Calculated properties

| Formula | Symmetry | System | Functional | Remark | Result |
|---|---|---|---|---|---|
| LaSmTh2O6 | R-3m | - | r²SCAN0 | 4f moments left out; the magnetic order is undecided | net magnetization 0.10 μB/atom |
| tetragonal cobalt indium iridium sulfide (CoInIrS4) | I-42d | - | r²SCAN+rVV10 | - | heat of formation -0.59 eV/atom |
| monoclinic tungsten nickel phosphide (WNi3P4) | C2/m | - | r²SCAN+rVV10 | - | calculated energy gap 0.00 eV |
| cubic thorium gold arsenide (Th4AuAs3) | Pm-3m | (310) surface plane | r²SCAN+rVV10 | - | surface formation energy 1.40 J/m2 |
| La2PdSiO6 | C2/m | - | DFT-r2SCAN | - | average volume per atom 13.6 Å3/atom |
| triclinic AuSbO2 | P-1 | - | r²SCAN+rVV10 | - | average volume per atom 14.4 Å3/atom |
| monoclinic RuSi2O6 | P2_1 | - | DFT-r2SCAN | - | heat of formation -2.36 eV/atom |
| rhombohedral manganese ruthenium silicide (Mn3RuSi) | R3m | - | DFT-r2SCAN | - | compression modulus 134 GPa |